First-principles data

N on O's site with added H near the interface of amorphous Al2O3 on amorphous InGaZnO4, 2.7 Å into the amorphous Al2O3 from interface 1; TASK (remark: one site in one model; a metastable level in HSE06; the passivant doesn't stay bonded at the defect; includes a wider rearrangement of the stack; an unsure charge correction; its depth differs with its charge; the same calculation in HSE06 missed its lab check); transition level above valence band of amorphous InGaZnO4 (+5/+4): 1.58 eV; transition level above valence band of amorphous InGaZnO4 (+4/+3): 1.18 eV
O vacancy with added SH near the interface of amorphous SiO2 on amorphous InGaZnO4, 1.3 Å into the amorphous InGaZnO4 from interface 1; HISS (remark: one site in one model; the passivant doesn't stay bonded at the defect; includes a wider rearrangement of the stack; an unsure charge correction; the same calculation in HSE06 missed its lab check); transition level above valence band of amorphous InGaZnO4 (+5/+1): 2.30 eV
Zn on Hf's site near the interface of amorphous HfO2 on amorphous InGaZnO4, 2.6 Å into the amorphous HfO2 from interface 2, at a site bonded to 6 O; HISS (remark: one site in one model; includes a wider rearrangement of the stack; involves a charge at which the stack's own anions bond to each other; not converged with the cell's size; the same calculation in HSE06 missed its lab check); transition level above valence band of amorphous InGaZnO4 (+1/-2): 2.23 eV